crystal, symmetry, system, functional, remark, E_vac − E_VBM [eV]
Hf2PtSe4Te2, Cm, "sheet, 2 layers", HSE06+D3, doubtful, 5.17
CrFrSe2, -, "thin (11-20)-oriented layer, about 8 Å thick (on the ordered crystal's own axes), with Na for the outermost Fr", r²SCAN, -, 4.18
VTi2O6, Pnnm, "(100)-oriented surface, 7.0 Å film", HSE, -, 7.13
AlGaPSb, Cm, "(010)-oriented surface, 6.1 Å film", r²SCAN, -, 5.35
SnIrS4, P2/m, "ultrathin sheet, 2 layers", HSE06+D3(BJ), -, 6.26
LiSrBi, Pnma, "(100) surface, 8.1 Å film", HSE, -, 4.06
La3NOS2, C2/m, "(110) surface, 7.8 Å film", N12, -, 3.66
In2MgPo4, I-42m, "(101)-oriented surface, 11.4 Å film", GGA-PBEsol, -, 4.77
Rb4IrO4, I4/m, "(100) surface, 8.2 Å film", HISS, not the ground state, 2.86
BiSeBr, P3m1, "ultrathin sheet, 1 layer", rVV10, doubtful, 6.30
Al2GaN3, C2/m, "(100)-oriented surface, 6.2 Å film", r2SCAN+D3(BJ), -, 4.79
HgCd4Se5, I-4m2, "(100)-oriented surface, 8.6 Å film", r2SCAN+D3(BJ), -, 5.84
CaRbCl3, I4/mcm, "(100)-oriented surface, 7.4 Å film", GGA-PBEsol, -, 7.05
Ag2ZnSiS4, Pmn21, "(010) surface, 13.8 Å film", GGA-PBEsol, -, 5.29
Si2GeSn, P2/m, "(100)-oriented surface, 13.3 Å film, hydrogen-capped", r²SCAN, -, 4.28
ScSH, P-6m2, "(11-20) surface, 6.9 Å film", HSE03, -, 5.74